First-principles data

Crystal, System, Theory, Remark, Result
H3PO4-promoted aqueous Ge-Ge hydrolysis in germanium modeled as the GeH(GeH3)2-GeH3 cluster, "direct reaction in 1 M etchant without forming an adduct, 3 extra explicit solvent waters", ωB97M-V/SMD//B3LYP-D4, "this method missed its lab check; no saddle was found, so a constrained structure stands in for it", Gibbs free energy of the first transition state (Ge-O bond formation and Ge-Ge bond cleavage) relative to the separated reactants at 25 °C 181.4 kJ mol⁻¹
the aqueous cleavage of the B-O bond of BF2-OSi(OH)3 (a cluster model of borosilicate glass) by HF with H3PO4, "3 further explicit waters, etchant at 1 mol/L, its parts already together, associative path", PBE0-D3(BJ)/SMD//B3LYP-D4, "this method missed its lab check; in ωB97M-V/SMD it lies below a neighboring minimum, so is no barrier from that side", "relative Gibbs free energy of TS1 (B-F bond forming and 2 H transfers, 25 °C, separated reactants set to zero) 15.0 kJ mol⁻¹; Gibbs free energy of the second transition state (H transfer) relative to the separated reactants at 25 °C -31.2 kJ mol⁻¹"
HF-mediated In–N bond scission in aqueous [In(OH)3–NH2]⁻ (cluster model for InN in alkaline media), "1 M etchant, 3 more waters treated explicitly, bond from the metal to the incoming group forms first", r2SCAN-D4/SMD//B3LYP-D4, this method missed its lab check; includes the metal's uptake of water; the metal may hold too few waters, "first transition-state free energy referenced to the reactants at infinite separation (indium–fluorine bond formation, 25 °C) -77.4 kJ mol⁻¹"
the aqueous cleavage of the Si-Ge bond of Si(OH)F2-GeH3 (a cluster model of SiGe) by F⁻, "3 further explicit waters, etchant at 1 mol/L, associative path", r2SCAN-D4/SMD//B3LYP-D4, "this method missed its lab check; in ωB97M-V/SMD it lies below a neighboring minimum, so is no barrier from that side", "first transition-state free energy referenced to the reactants at infinite separation (silicon–fluorine bond formation, 25 °C) 10.5 kJ mol⁻¹; G(TS3, H transfer) − G(isolated reactants) at 25 °C 9.4 kJ mol⁻¹; relative Gibbs energy of TS4 (hydrogen transfer, 25 °C, separated reactants taken as zero) 13.1 kJ mol⁻¹"
Si–C bond cleavage in SiF3-CH2CH2SiH3 (SiC or SiCO cluster model) via acid hydrolysis with H3O⁺ in water, "3 additional explicit water molecules, 1 M etchant, associative mechanism", LC-ωPBE-D3(BJ)/SMD//B3LYP-D4, "this method missed its lab check; in ωB97M-V/SMD it lies below a neighboring minimum, so is no barrier from that side; probably too high, as the hydronium must stay beside the bond", "first transition-state free energy referenced to the reactants at infinite separation (silicon–oxygen bond formation, 25 °C) 65.3 kJ mol⁻¹"
HF-mediated Si–O bond scission in the SiGe model cluster SiH2(GeH3)-OH in water, "3 additional explicit water molecules, 1 M etchant, associative mechanism", r2SCAN-D4/SMD//B3LYP-D4, "this method missed its lab check; in ωB97M-V/SMD it lies below a neighboring minimum, so is no barrier from that side", "relative Gibbs free energy of TS1 (Si-F bond forming and 2 H transfers, 25 °C, separated reactants set to zero) 47.1 kJ mol⁻¹; free energy of the second transition state (2 hydrogen transfers) with respect to the isolated reactants at 25 °C 42.1 kJ mol⁻¹"
breaking of the Si-O bond of Si(OH)3-OH by acid hydrolysis with H3O⁺ as the aqueous etchant, "microsolvated with 1 extra H2O, 1 mol·L⁻¹ etchant, associative (via adduct)", r2SCAN-D4/SMD//B3LYP-D4, "this method missed its lab check; in ωB97M-V/SMD it lies below a neighboring minimum, so is no barrier from that side; with so few waters the separated reactants lie too high, so the etchant seems too reactive", free energy of TS1 (Si–O formation with H transfer) relative to the isolated reactants at 25 °C 58.7 kJ mol⁻¹; free-energy change from the separated reactants to the second transition state (Si–O bond scission accompanied by hydrogen transfer) at 25 °C 58.2 kJ mol⁻¹
the aqueous oxidation of the Si-Si bond of SiHF2-SiH3 (a cluster model of silicon) by H2SO5, "3 further explicit waters, etchant at 1 mol/L, its parts already together, multistep oxidation", ωB97M-V/C-PCM//B3LYP-D4, "this method missed its lab check; in ωB97M-V/SMD it lies below a neighboring minimum, so is no barrier from that side", free energy of TS1 (Si–O formation with H transfer) relative to the isolated reactants at 25 °C 61.8 kJ mol⁻¹
aqueous oxidation of the Si-H bond of Si(OSiH3)2(SiH3)-H (a cluster model of silicon's native oxide) by ClO⁻, "stepwise oxidation mechanism, 3 additional explicit waters, etchant concentration 1 mol/L", ωB97M-V/SMD//B3LYP-D4, "this method missed its lab check; no saddle was found, so a constrained structure stands in for it; in ωB97M-V/SMD it lies below a neighboring minimum, so is no barrier from that side", "first transition-state free energy referenced to the reactants at infinite separation (silicon–oxygen bond formation, 25 °C) 30.2 kJ mol⁻¹"
"Si-Si oxidation by ClO⁻(aq) at Si(OH)F-Si (edge of H-passivated Si10 cage, Si(100) cluster model)", "stepwise oxidation mechanism, 3 additional explicit waters, etchant concentration 1 mol/L", r2SCAN-D4/SMD//B3LYP-D4, "this method missed its lab check; no saddle was found, so a constrained structure stands in for it", "first transition-state free energy referenced to the reactants at infinite separation (silicon–oxygen bond formation, 25 °C) 24.6 kJ mol⁻¹"
aqueous H2SO5 oxidation of the Si-C bond in a Si(OH)2F-CH3 cluster representing low-k SiCOH, "3 extra explicit H2O, preassociated etchant at 1 mol/L, multistep oxidation", ωB97M-V/C-PCM//B3LYP-D4, "this method missed its lab check; in ωB97M-V/SMD it lies below a neighboring minimum, so is no barrier from that side", "relative Gibbs free energy of TS1 (Si-O bond forming and 2 H transfers, 25 °C, separated reactants set to zero) 59.5 kJ mol⁻¹"
aqueous Si-Cl bond hydrolysis in the halogen-etched Si model cluster Si(SiH3)3-Cl, "microsolvated by 2 additional waters, in pure water, associative channel", r2SCAN-D4/SMD//B3LYP-D4, "this method missed its lab check; no saddle was found, so a constrained structure stands in for it", "first transition-state free energy referenced to the reactants at infinite separation (silicon–oxygen bond formation, 25 °C) 25.6 kJ mol⁻¹"
the aqueous cleavage of the Si-N bond of SiF3-NHSi(CH3)3 (a cluster model of SiCN) by H3PO4, "3 further explicit waters, etchant at 1 mol/L, associative path", r2SCAN-D4/SMD//B3LYP-D4, "this method missed its lab check; in ωB97M-V/SMD it lies below a neighboring minimum, so is no barrier from that side", "first transition-state free energy referenced to the reactants at infinite separation (silicon–oxygen bond formation, 25 °C) 26.4 kJ mol⁻¹; relative Gibbs energy of TS4 (hydrogen transfer, 25 °C, separated reactants taken as zero) -41.3 kJ mol⁻¹"
the aqueous oxidation of the Ge-Ge bond of Ge(OGeH3)2(GeH3)-GeH3 (a cluster model of germanium under its native oxide) by HO2⁻, "3 further explicit waters, etchant at 1 mol/L, multistep oxidation", PBE0-D3(BJ)/SMD//B3LYP-D4, this method missed its lab check; the vibrations don't confirm a saddle, "first transition-state free energy referenced to the reactants at infinite separation (germanium–oxygen bond formation, 25 °C) 36.6 kJ mol⁻¹"
Ge-Si bond oxidation in SiGe (modeled as a Ge(GeH3)(SiH3)(OH)-SiH3 cluster) by peracetic acid (PAA) in aqueous solution, "stepwise oxidation mechanism, 3 additional explicit waters, etchant concentration 1 mol/L", ωB97M-V/SMD//B3LYP-D4, this method missed its lab check; the vibrations don't confirm a saddle, "first transition-state free energy referenced to the reactants at infinite separation (silicon–oxygen bond formation, 25 °C) 73.9 kJ mol⁻¹"
"GeH2(OH)-GeH3 as a germanium cluster model, Ge-Ge bond oxidized by H2O2(aq) with HCl(aq)", "3 extra explicit H2O, preassociated etchant at 1 mol/L, multistep oxidation", PBE0-D3(BJ)/SMD//B3LYP-D4, "this method missed its lab check; no saddle was found, so a constrained structure stands in for it", "first transition-state free energy referenced to the reactants at infinite separation (germanium–oxygen bond formation, 25 °C) 23.6 kJ mol⁻¹"